DFT results

monoclinic (P21/c) ZrO2 with In on 6.25% of the cation sites and Ta on 6.25% of the cation sites (stress-free, one quasi-random Zr28In2Ta2O64 cell) was studied in r²SCAN (remark: not checked against measurements), where its ε<sub>∞</sub> (mean) equals 4.87.
Within CCSD(T)//ωB97X-D3(BJ), the gas-phase dissociative electron attachment e⁻ + Al(tBu)Cl2 → AlCl2⁻ + tBu (remark: not checked against measurements) is found to have a 0 K thermochemical limit for the reaction of 0.72 eV.
H<sub>3</sub>O⁺-promoted hydrolysis of the Si–Br bond of SiH<sub>3</sub>-Br in aqueous acid (associative pathway, 3 additional explicit waters, etchant concentration 1 mol/L) was studied in PBE0-D3(BJ)/SMD//B3LYP-D4 (remark: this method missed its lab check; rough, as its top isn't a saddle; probably too high, as the hydronium must stay beside the bond), where its ΔG‡ at 25 °C (maximum rise in G from the reactants or any prior minimum) equals 53.0 kJ/mol and its log10 of the reaction rate per bond in 1/s from the Eyring equation at 25 °C with 1 M etchant equals 3.5.
trisilylamine adsorbed on bare MgO(100) (coverage 0.71 per nm², reacted: 2 of its Si on 1 O, its N on 1 Mg, 3 of its H on 1 Mg, rearranged, and in the adsorbate 1 Si-H bond opened and 1 Si-H bond formed) was studied in rev-vdW-DF2//r2SCAN+rVV10 (remark: not checked against measurements; other products may be lower), where its E<sub>ads</sub> for reactive adsorption from the gas phase (negative if exothermic) equals -1.01 eV.